First-principles data

With MS1, we obtain for the Ti-V-Ir compound Ti5VIr6 (Immm, orthorhombic) a calculated Eg of 0.00 eV.
With PET-MAD-S 1.6 (machine-learned potential), we obtain for Sn incorporated on the Ge sublattice (site 2 of 3) in Ge3Sb2SeTe5 (P1, triclinic) (1-in-9 replacement) (remark: doubtful: it includes the strain energy of another functional's geometry) a substitution energy of -0.44 eV.
With SevenNet-0 (machine-learned potential), we obtain for a neutral Zn monovacancy (site 6 of 7) in Zn7HgS6Se2 (P3m1, trigonal) (supercell size: 48 atoms, reference: pure elements) an E_form of 2.58 eV.
With HSE06, we obtain for S substituting for Cl in SrO6Cl2 (Fdd2) (1 in 8) (remark: doubtful) a calculated maximum bandgap in the neighbourhood of the Fermi energy of 3.175 eV.